| Formula | Case | Theory | Remark | Sb 3d5/2 chemical shift referenced to the antimony atom bonded to 3 H in the free SbH3 molecule [eV] |
|---|---|---|---|---|
| gaseous tris(trimethylsilyl)antimony (Sb(SiMe3)3) | Sb atom (bonded to 3 Si), isolated molecular species | HSE06 ΔSCF on r2SCAN+rVV10 geometries | its lab check passed, but lacked some of these elements | -2.55 |